Calculated properties

We ran PET-OMat-S (machine-learned potential) on B1 Cu1 Hg2 S4 (I-4) (uniaxial strain ∥ [100]: +0.75%) (remark: without LO-TO splitting) and found that its highest phonon wavenumber at q = 0 (without LO–TO splitting) is 584 cm-1.
When Al2 Br1 I1 S2 (Cm) (sheared by +2.4% between the [010] and [100] axes) is calculated with r2SCAN+D3(BJ), the lowest zone-center optical phonon frequency (negative if imaginary) is 38.83 cm-1.